Simulation summary

monoclinic Ba₃Ga₂Sn₄ (space group #12) by r2SCAN meta-GGA => mean Bader basin volume (Ba) 30.3 Å³, mean Bader basin volume (Ga) 28.0 Å³, mean Bader basin volume (Sn) 38.0 Å³
orthorhombic In₃O₂F₅ (space group #62) by r2SCAN meta-GGA => mean Bader basin volume (In) 11.0 Å³, mean Bader basin volume (O) 12.0 Å³, mean Bader basin volume (F) 11.9 Å³
tetragonal Li₂CaUF₈ (space group #82) by r2SCAN+U => mean Bader basin volume (Li) 3.1 Å³, mean Bader basin volume (Ca) 11.2 Å³, mean Bader basin volume (U) 15.6 Å³, mean Bader basin volume (F) 14.6 Å³
tetragonal La₂CoPd₃As₄ (space group #115) by r2SCAN meta-GGA => mean Bader basin volume (La) 21.6 Å³, mean Bader basin volume (Co) 14.5 Å³, mean Bader basin volume (Pd) 18.7 Å³, mean Bader basin volume (As) 19.8 Å³
TiCuZn (space group P4/nmm) by r2SCAN meta-GGA => mean Bader basin volume (Ti) 12.7 Å³, mean Bader basin volume (Cu) 15.4 Å³, mean Bader basin volume (Zn) 13.4 Å³
monoclinic Li₂PbSiSe₄ (space group #8) by r2SCAN meta-GGA => mean Bader basin volume (Li) 4.0 Å³, mean Bader basin volume (Pb) 26.9 Å³, mean Bader basin volume (Si) 8.0 Å³, mean Bader basin volume (Se) 36.7 Å³
triclinic C₁₁H₁₅ClN₂O₃S (space group #2) by r2SCAN+rVV10 => mean Bader basin volume (C) 9.3 Å³, mean Bader basin volume (H) 5.6 Å³, mean Bader basin volume (O) 17.2 Å³, mean Bader basin volume (N) 15.7 Å³, mean Bader basin volume (S) 5.6 Å³, mean Bader basin volume (Cl) 30.4 Å³
YNb3Se6 (space group P63/mcm) by r2SCAN meta-GGA => mean Bader basin volume (Y) 15.6 Å³, mean Bader basin volume (Nb) 14.8 Å³, mean Bader basin volume (Se) 28.2 Å³